According to DFT (PBEsol), the (11-20) face of tantalum mercury sulfide (TaHgS2) (space group R-3m) (9.9 Å thick layer) has a density of states within about 0.2 eV of the Fermi energy of 0.247 states/eV per atom.
According to DFT-LDA, the (100) surface of WMoSi4 (space group C2/m) (15.6 Å film) has a density of states within about 0.2 eV of the Fermi energy of 0.297 states/eV per atom.
At the DFT (PBEsol) level, the (001) face of titanium monoboride (space group Pnma) (9.1 Å thick layer) shows a density of states within about 0.2 eV of the Fermi energy of 0.727 states/eV per atom.
At the DFT (PBEsol) level, the (010) face of Hf-Ta compound HfTa3 (space group Cmmm) (7.1 Å thick layer) shows a density of states within about 0.2 eV of the Fermi energy of 1.564 states/eV per atom.